Computed values

When a freestanding sheet of Sb2S3 in P-3m1 (1 layer) is calculated with DFT (LDA), the ionization potential is 5.96 eV.
When the (100) facet of BiPO4 in Cmcm (10.5 Å film) is calculated with DFT-r2SCAN, the ionization potential is 7.64 eV.
We ran PBEsol+D3(BJ) on a sheet of In2SeS in R3m (1 layer) (remark: doubtful) and found that its ionization potential is 6.31 eV.
When the (11-20) facet of Al2CO in P-6m2 (5.2 Å film) is calculated with DFT-r2SCAN, the ionization potential is 4.96 eV.
When the (11-20) facet of Si2GeSn in P3m1 (4.1 Å film, hydrogen-capped) is calculated with HSEsol, the ionization potential is 5.92 eV.
When a freestanding sheet of In2TeSe in R3m (1 layer) is calculated with rev-vdW-DF2 (remark: doubtful), the ionization potential is 5.42 eV.
We ran PBE+D4 on a freestanding sheet of MgZnBr4 in P2/m (2 layers) and found that its ionization potential is 7.07 eV.
We ran DFT-HSE06 on the (100) surface of rutile-type ZrO2 in P42/mnm (9.7 Å film) and found that its ionization potential is 8.65 eV.
We ran DFT-HSE06 on a sheet of W3SeS5 (remark: doubtful) and found that its ionization potential is 5.82 eV.
We ran HSE06@PBE on the (001) facet of bromargyrite (AgBr) (14.6 Å film) and found that its ionization potential is 6.41 eV. Measurements on AgBr (Fm-3m) find an ionisation energy of 6 eV (p-type).
When the (11-20) facet of Zn2SSe in P3m1 (3.9 Å film) is calculated with DFT-HSE06, the ionization potential is 6.85 eV.
We ran DFT-PBEsol on the (11-20) facet of Ga3AsSb2 in P3m1 (6.4 Å film) and found that its ionization potential is 4.70 eV.
We ran DFT-PBEsol on the (100) facet of Ca4Bi2O in I4/mmm (4.7 Å film) and found that its ionization potential is 3.30 eV.
We ran DFT-HSE06 on the (100) surface of Sc3GaN4 in I4/mmm (11.2 Å film) and found that its ionization potential is 4.40 eV.
When a freestanding sheet of BiSb3Se2Te4 in Cm (2 layers) is calculated with DFT-HSE06 (remark: doubtful), the ionization potential is 5.08 eV.
We ran rev-vdW-DF2 on the (100) surface of θ-Al2O3 in C2/m (17.4 Å film) and found that its ionization potential is 7.01 eV.